DFT results

Q: What does r2SCAN meta-GGA give for a neutral Zr antisite on the Al site in tetragonal Zr3Au2Al [I4_1/amd] (supercell of 48 atoms)?
A: The avg. 1NN radial relaxation around the defect (+ outward, − inward) is 0.105 Å and the maximum host-atom displacement is 0.111 Å.

Q: What does HSE06 hybrid DFT give for Li at the Nb position in WC-type NbN (site fraction 1/18)?
A: The ΔE_sub is 2.83 eV.

Task: estimate the MACE-MPA-0 (machine-learned potential) result for monoclinic Ca3Y3P3Te2S [Cm].
Answer: speed of sound (shear waves, polycrystal) 3.063 km s⁻¹ and elastic Debye temperature θD 340.1 K

Q: What does r2SCAN meta-GGA give for the (11-20) surface plane of trigonal FeCo4Ni [P3m1] (3.7 Å thick)?
A: The closest atom–atom distance is 2.267 Å.

Task: estimate the r2SCAN meta-GGA result for chalcopyrite ZnGeSb2.
Answer: B0 53 GPa

Q: What does optB88-vdW give for rhombohedral CaTlSCl [R3m]?
A: The effective mass of electrons is 1.29 m₀.

Q: What does HSE06 hybrid DFT give for Ru at the Ta position in trigonal K3HfTa2O9 [P-3m1] (site fraction 1/6)?
A: The ΔE_sub is 5.79 eV.

Task: estimate the optB88-vdW result for the (001) surface plane of orthorhombic IrIn2O6 [Pnnm] (13.1 Å thick).
Answer: calculated bandgap 0.00 eV

Task: estimate the DFT (PBEsol) result for Be substituting for Sn in A15 Mo3Sn [Pm-3n] (1 in 8).
Answer: ΔE_sub -0.21 eV

Task: estimate the PET-MAD-S 1.6+D3(BJ) (machine-learned potential) result for the (001) surface plane of triclinic RuP3 [P-1] (3.6 Å thick).
Answer: surface energy γ 1.62 J m-2

Q: What does HSE06 hybrid DFT give for trigonal Hf3TiP4 [P3m1] (remark: doubtful: it includes the strain energy of another functional's geometry)?
A: The formation energy per atom is -1.40 eV per atom.

Q: What does DFT (PBEsol) give for the (11-20) surface plane of rhombohedral RbBiF6 [R-3] (15.7 Å thick)?
A: The EA is 6.65 eV.

Task: estimate the HSE06 hybrid DFT result for orthorhombic ZrTi2V6Mn3 [Immm].
Answer: calculated bandgap 0.00 eV

Task: estimate the DFT (PBEsol) result for the (001) surface plane of monoclinic VNbO4 [P2/c] (10.0 Å thick).
Answer: electronic density of states near the Fermi level (within about 0.2 eV) 0.334 states/eV per atom, degree of spin polarisation around EF 99.15 % and largest on-site spin moment 1.510 μB

Task: estimate the HSE06 hybrid DFT result for TiNb2CN2 [I4/mmm].
Answer: electronic density of states near the Fermi level (within about 0.2 eV) 0.270 states/eV per atom

Q: What does BLYP give for Hf3Ir3Co3Al2In [Imm2]?
A: The calculated bandgap is 0.00 eV.

Q: What does DFT (PBEsol) give for In substituting for Ca in CaAgRhH6 [F-43m] (1 in 8)?
A: The ΔE_sub is 4.06 eV.

Q: What does DFT-LDA give for orthorhombic Cd4SiGeSe8 [Amm2]?
A: The calculated bandgap is 1.15 eV.

Q: What does r2SCAN+rVV10 give for Pb at the Ag position in monoclinic NaAgV2O4F4 [P2/c] (site fraction 1/4)?
A: The net μ_spin per cell is 1 μB and the largest on-site spin moment is 0.376 μB.

Q: What does WC give for orthorhombic CaMg2AsP [Cmmm] (remark: doubtful)?
A: The effective mass of electrons is 0.30 m₀.

Task: estimate the HSE06 hybrid DFT result for a neutral Sb monovacancy in tetragonal Ag6InSb [P4/mmm] (supercell of 32 atoms).
Answer: electronic density of states near the Fermi level (within about 0.4 eV) 0.232 states/eV per atom

Task: estimate the PET-OMat-S (machine-learned potential) result for monoclinic Hg2Zn3SeS2Te2 [Cm].
Answer: isotropic shear modulus μ (Hill approximation) 20.28 GPa, modulus of elasticity (Hill average) 53.18 GPa, maximum zone-centre vibrational frequency of the computational cell 277.6 1/cm, mixing enthalpy with respect to Cm Hg2Zn3Se3Te2 and Cm Hg2Zn3S3Te2 1.387 meV/atom, polycrystalline Poisson's ratio ν (Hill average) 0.311 and polycrystalline longitudinal sound velocity 3.477 km s⁻¹

Task: estimate the r2SCAN meta-GGA result for the (001) surface plane of orthorhombic La3PAs2 [Immm] (6.4 Å thick).
Answer: electronic density of states near the Fermi level (within about 0.2 eV) 0.495 states/eV per atom

Q: What does r2SCAN meta-GGA give for the (100) surface of AgIn4 [I4/m] (10.3 Å film) (remark: doubtful)?
A: The electronic density of states near the Fermi level (within about 0.2 eV) is 0.324 states/eV per atom.

Q: What does HISS give for the (110) surface plane of monoclinic Fe2Ir [C2/m] (5.3 Å thick)?
A: The calculated bandgap is 0.00 eV.

Q: What does DFT (PBEsol) give for C substituting for N in La3NTe3 [C2/m] (1 in 4) (remark: doubtful: the moment doesn't fit the electron count, so bands are partly filled on this k-mesh)?
A: The net μ_spin per cell is 0.833 μB and the largest on-site spin moment is 0.203 μB.

Task: estimate the r2SCAN+D3(BJ) result for a neutral Ge monovacancy (site 1 of 2) in hexagonal Ge3SiC4 [P-6m2] (32-atom supercell, referenced to the pure elements).
Answer: energy of formation 7.11 eV

Q: What does HISS give for a (001) thin film of SrPtIn (around 14 Å in thickness, indices relative to the ordered structure's axes, outermost Pt exchanged for Ni)?
A: The calculated bandgap is 0.00 eV.

Task: estimate the DFT (PBEsol) result for monoclinic Mn3Fe9Co2Ni [Cm] (remark: doubtful).
Answer: formation energy per atom 0.04 eV per atom

Q: What does HSE12 give for vanadium at the Ti position in tetragonal TiNb2Ga4 [I4/mmm] (site fraction 1/4) (remark: doubtful: the cell isn't fully relaxed)?
A: The electronic density of states near the Fermi level (within about 0.4 eV) is 0.226 states/eV per atom, the degree of spin polarisation around EF is 6.23 %, the net μ_spin per cell is 1.548 μB and the largest on-site spin moment is 2.782 μB.

Q: What does DFT (PBEsol) give for the (001) surface plane of tetragonal TaTi2O6 [P4_2/mnm] (8.9 Å thick)?
A: The largest on-site spin moment is 0.370 μB.

Q: What does vdW-DF3-opt2 give for Li at the Cu position (next to 4 Al and 4 Cu) in β1-Cu3Al [Fm-3m] (8.33% Li doping) (remark: doubtful)?
A: The electronic density of states near the Fermi level (within about 0.4 eV) is 0.290 states/eV per atom.